| compound | symmetry | system | method | mean atomic volume [Å³/atom] |
|---|---|---|---|---|
| Sc2InAlN4 | Cmmm | +2% uniaxial strain along [100] | DFT (PBE) | 11.3 |
| NaO3F | No. 198 | - | DFT (PBEsol) | 12.0 |
| Ta2NbPO10 | No. 25 | - | DFT (PBEsol) | 11.4 |
| WMo | No. 146 | uniaxially strained by -0.5% along [1-100] | EAM (force field) | 16.5 |